Calculated properties

Within PBEsol ΔSCF on r2SCAN+rVV10 geometries, a surface O atom (bonded to Si, and to Si of the adsorbate; 0.1 Å above the adsorbate-free surface's top heavy atom) beside the adsorbed product of the step O-SiH(NMe2)2* + H → O-SiH(NMe2)* + HNMe2 (earlier: SiH(NMe2)3 binds at O-H and loses NMe2 as HNMe2) on α-cristobalite SiO2(101) with 4.9 single silanols per nm² (coverage 0.61 per nm²) (remark: its lab check passed, but had no case like this; the product may have lower forms) is found to have a core-level O 1s binding energy (from the vacuum level of the adsorbate-free surface, calibrated to one measured line) of 538.06 eV and a core-level O 1s binding-energy shift (relative to the substrate's own line) of 0.12 eV. Within HSE06 ΔSCF on r2SCAN+rVV10 geometries, amorphous HfO2 bearing 6.7 OH groups per square nanometer (remark: its lab check passed, but had no case like this; one small patch, and a learned potential made the glass) is found to have a core-level O 1s binding energy (interior line, about 6 Å deep, from the vacuum level, calibrated to one measured line) of 534.35 eV. Within PBEsol ΔSCF on r2SCAN+rVV10 geometries, an O atom (in C3H7AlO; bonded to C and Al) of the adsorbed product of the step O-H* + O-AlMe(OiPr)* → (O)2Al(OiPr)* + CH4 (earlier: AlMe2(OiPr) monomer binds at O-H and loses Me as CH4) on hydroxylated α-Al2O3(0001), with 15.3 bridging OH per nm² (coverage 0.73 per nm²) (remark: its lab check passed, but had no case like this; the product may have lower forms) is found to have a core-level O 1s binding energy (from the vacuum level of the adsorbate-free surface, calibrated to one measured line) of 535.49 eV and a core-level O 1s binding-energy shift (relative to the substrate's own line) of 1.14 eV.